Simulation summary

Ti2CO6 in C222; HSE06; calculated direct band gap 4.656 eV
Ta2AgLaO7 in I-4m2, [110] axis strained uniaxially by -1%; HSEsol; calculated direct band gap 2.668 eV
In2Ge2O5 in P-3m1, on the lattice of Sc2Ge2O5; rev-vdW-DF2; calculated direct band gap 0.622 eV
Ga4TeSeS2 in P3m1, -3% biaxial strain in the (0001) plane; PBE0; calculated direct band gap 1.704 eV
InP, [111] axis strained uniaxially by -2%; HSE06; calculated direct band gap 1.226 eV [experimental value: unstrained InP (sphalerite, F-43m): band gap 1.35 eV (at Γ)]
GeS2 in I-42d, [110] axis strained uniaxially by +3%; PBE+D3(BJ); calculated direct band gap 2.562 eV
ZnPb2F6 in I4/mmm, under an applied pressure of 2.5 GPa; HSE06@PBE; calculated direct band gap 6.239 eV
In2TeSe, 2D sheet, uniaxial strain εyy = -2%, y in-plane and ⊥ shortest lattice vector; r2SCAN; calculated direct band gap 1.487 eV